crystal & symmetry & method & bare plasma frequency ωpl [eV] & root mean square (RMS) electron velocity on the Fermi surface [×10⁵ m/s] & ρ0 × λ [×10⁻¹⁶ Ω m²] & minimum plasma frequency [eV] & Drude plasma energy (maximum over directions) [eV] & ρλ product along the best axis [×10⁻¹⁶ Ω m²] \\
\hline
V₄CAs₂ & Pbam & r2SCAN & 2.33 & 2.21 & 21.6 & 1.31 & 3.15 & 12.9 \\
Ca₂AgNiN₂ & Pmmm & r2SCAN & 3.24 & 5.55 & 25.9 & 0.75 & 5.48 & 9.08 \\
La2MgPt3Ge4 & P-4m2 & r2SCAN & 4.47 & 6.24 & 16.3 & 2.81 & 5.10 & 12.8 \\
CaAu₄ZnGa₂ & R3̄m & r2SCAN & 6.18 & 9.77 & 12.9 & 3.87 & 7.06 & 10.2 \\